Simulation summary

1. hydroxylated m-HfO2(001) slab with 7.6 bridge-bonded OH per nm² of surface, surface Hf atom (bonded to 6 O, and to O of the adsorbate; 1.1 Å below the adsorbate-free surface's top heavy atom) beside intact adsorbed HCOOH, surface coverage 0.95 nm⁻²: r²SCAN+rVV10 (remark: at best metastable, as a reacted form is lower) shortest Hf-O bond distance 1.99 Å, longest Hf–O bond 2.24 Å, substrate–adsorbate bond distance d(Hf–O) 2.32 Å